When a (0 1 0)-oriented surface of sodium nickel oxide (NaNiO2) in P2_1/c (7.5 Å slab) is calculated with r2SCAN+rVV10, the vacuum work function is 3.9 eV. When a (1 1 0)-oriented surface of Zr4WZn3 in P4/mmm (7.1 Å slab) is calculated with r2SCAN+SOC, the vacuum work function is 4.2 eV. We ran AM05 on a (1 0 1)-oriented surface of Ag3Cu2 in P4/nmm (8.4 Å slab) and found that its vacuum work function is 4.1 eV. When a (1 1 0)-oriented surface of Zr2Co2Sn in Cmmm (11.2 Å slab) is calculated with v2-sregTM, the vacuum work function is 3.7 eV. We ran GGA-PBEsol on a (10-10)-oriented surface of LaPdIn in P-62m (6.6 Å slab) and found that its vacuum work function is 2.7 eV. When a (0 0 1)-oriented surface of TiNb2Si6 in C222 (6.6 Å slab) is calculated with r2SCAN+SOC, the vacuum work function is 4.0 eV. When a (10-10)-cut slab of Ni6Zn2Ge (~12 Å thick, indexed on the ordered crystal's axes, outermost Ni replaced by Pt) is calculated with HSE, the vacuum work function is 5.0 eV. When a (10-10)-oriented surface of MgSn5 in P-62m (14.8 Å slab) is calculated with rev-vdW-DF2, the vacuum work function is 4.1 eV. We ran TM on a (0 1 0)-oriented surface of ZrNbNiP in P2_1/m (3.6 Å slab) and found that its vacuum work function is 3.5 eV. When a (10-10)-oriented surface of Sc3IrGa5 in P-62m (11.4 Å slab) is calculated with r²SCAN, the vacuum work function is 3.6 eV. When a (0 0 1)-oriented surface of Mg4YAg in Pmma (15.3 Å slab) is calculated with HSE, the vacuum work function is 3.3 eV. We ran GGA-PBEsol on a (100) film of CaCuAl (about 14 Å thick (on the ordered crystal's own axes), with Ag for the outermost Cu) and found that its vacuum work function is 4.0 eV. We ran HISS on the (001) surface of ZrTe2 in C2/m (14.5 Å film) and found that its vacuum work function is 4.6 eV. When a (1 1 0)-oriented surface of CaLaInGa in F-43m (10.7 Å slab) is calculated with GGA-PBEsol, the vacuum work function is 3.2 eV. We ran r²SCAN on a (100)-cut slab of Zr2Sn (approx. thickness 8 Å, Ge instead of the outermost Sn) and found that its vacuum work function is 3.3 eV. When the (10-10) surface of BaRh2Sb in R-3m (6.5 Å film) is calculated with r²SCAN, the vacuum work function is 3.6 eV.